Computed values

Cr3S4-type tricobalt tetraselenide
functional: PBEsol+DMFT
largest lasting moment of a d shell in the paramagnet: 0.904 μB
largest instantaneous moment of a d shell: 1.608 μB
mass enhancement of the quasiparticles: 1.956

Hg$_2$CdS$_3$ [Cc], (010) slab, 12.4 Å film
functional: r²SCAN+D3(BJ)+SOC
remark: doubtful: it includes the strain energy of another functional's geometry
surface energy: 0.46 J/m²

MnNiSn [P63/mmc], (11-20) surface, 6.5 Å film
functional: r2SCAN
work function: 4.57 eV

Co$_3$RhRu$_2$ [P3m1]
functional: HSE06
theoretical band gap: 0.00 eV

Si5Ge2Sn3 [Imm2], neutral Ge vacancy (next to 4 Si), 30-atom cell
functional: HSE06
theoretical gap between filled and empty levels: 0.000 eV

Pb$_2$CaO$_2$Cl$_2$ [C2/m], two-dimensional structure, 1 layer
functional: r²SCAN+rVV10
energy of formation: -1.93 eV per atom

Sc2RuZn2 [I4/mmm], (110) surface, 6.8 Å film
functional: HISS
remark: doubtful: it includes the strain energy of another functional's geometry
surface energy: 1.56 J/m²

Pt5S4 [P21/c]
functional: PBEsol
density of states within about 0.4 eV of the Fermi level: 0.310 states/eV per atom

Al$_4$Au$_3$AgO$_8$ [Imm2]
functional: SevenNet-l3i5 (machine-learned potential)
bulk modulus: 166 GPa

Al$_2$SSe$_2$ [Imm2], (010) slab, 11.3 Å film
functional: r2SCAN
electron affinity: 3.69 eV

Pt$_3$V$_2$S$_3$Se$_7$ [Cm]
functional: r²SCAN+D3(BJ)
lattice constant a: 29.77 Å
lattice constant b: 3.584 Å
lattice constant c: 5.741 Å
density: 7.245 g/cm³
mean distance to the nearest neighbour: 2.408 Å
β of the conventional cell: 91.25 °

W2STe3 [Pm]
functional: rev-vdW-DF2
density of states within about 0.4 eV of the Fermi level: 0.274 states/eV per atom

ordered Cd$_{0.125}$Hg$_{0.875}$Te [Cm], $\mathrm{Se_{Te}}$ (site 3 of 8), 1 in 24
functional: MACE-MPA-0+D3(BJ) (machine-learned potential)
substitution energy: -0.16 eV

ordered GaAs$_{0.5}$Sb$_{0.5}$ [Pmn2$_1$], (010) slab, 16.7 Å film
functional: r2SCAN
ionization potential: 4.85 eV

Ru$_3$Cr [Imm2], (100) slab, 8.0 Å film
functional: HSE06
work function: 4.27 eV

Ta3NbMn2 [P4/mmm]
functional: SevenNet-l3i5 (machine-learned potential)
elastic constant C44: 11.22 GPa
Poisson's ratio (Hill average): 0.450
longitudinal speed of sound in a polycrystal: 4.272 km/s
transverse speed of sound in a polycrystal: 1.287 km/s
elastic Debye temperature: 173.8 K

Ga$_2$Zn$_3$Ge$_3$N$_8$ [P$\bar{4}$], $\mathrm{Sb_{Ge}}$ (site 1 of 2), 16.7% Sb
functional: WC
theoretical widest gap near the Fermi level: 0.947 eV
theoretical gap between filled and empty levels: 0.000 eV

CoFe$_4$Zr$_5$ [P4/mmm], (110) slab, 6.6 Å film
functional: HSE06
remark: doubtful
work function: 4.09 eV

SbAsO$_3$, two-dimensional structure
functional: MGGAC
electron affinity: 1.69 eV

Zr$_2$HfCN$_2$ [I4/mmm], (110) slab, 4.6 Å film
functional: MS-B86bl
remark: doubtful: it includes the strain energy of another functional's geometry
surface energy: 1.59 J/m²

SnAgBaNaS$_4$ [I$\bar{4}$]
functional: revTPSS
theoretical widest gap near the Fermi level: 1.355 eV
theoretical gap between filled and empty levels: 1.355 eV

PdPt$_4$Ti$_5$ [P4/mmm], (110) slab, 7.9 Å film
functional: vdW-DF2
remark: doubtful: it includes the strain energy of another functional's geometry
surface energy: 1.45 J/m²

Au [Fm-3m], In substituting for Au, 1 in 27
functional: HSE06
remark: doubtful
density of states within about 0.4 eV of the Fermi level: 0.293 states/eV per atom

B2 AlPd, $\mathrm{Li_{Al}}$, 1 in 16
functional: r2SCAN
density of states within about 0.4 eV of the Fermi level: 0.307 states/eV per atom

CuAl6 [I4/mmm]
functional: r2SCAN
density of states within about 0.2 eV of the Fermi level: 0.331 states/eV per atom

AlTi$_3$N$_2$ MAX phase, neutral $\mathrm{V_{N}}$, 48-atom cell, from the pure elements
functional: PBEsol
defect formation energy: 3.82 eV

LaCaBa [P4/nmm], neutral $\mathrm{Ca_{La}}$, 24-atom cell
functional: r2SCAN
density of states within about 0.4 eV of the Fermi level: 1.455 states/eV per atom

CuCoMgO$_3$ [Pmn2$_1$]
functional: HSE06
remark: doubtful
theoretical band gap: 1.51 eV

CaGe$_2$P$_2$ [R$\bar{3}$m], neutral $\mathrm{Ar_{i}}$, 35-atom cell
functional: r²SCAN+rVV10
density of states within about 0.4 eV of the Fermi level: 0.117 states/eV per atom

PtCoLa$_2$Ge$_4$ [Amm2], (110) slab, 6.1 Å film
functional: r2SCAN
surface energy: 1.16 J/m²

BiScS$_3$ [P2$_1$/m], $\mathrm{Sb_{S}}$ (next to 3 Bi), 1 in 24
functional: r2SCAN
net spin moment of the cell: 1 μB
largest spin moment on one atom: 0.439 μB

Co2PtTe6 [P-31m], (10-10) surface, 11.6 Å film
functional: PBEsol
surface energy: 0.91 J/m²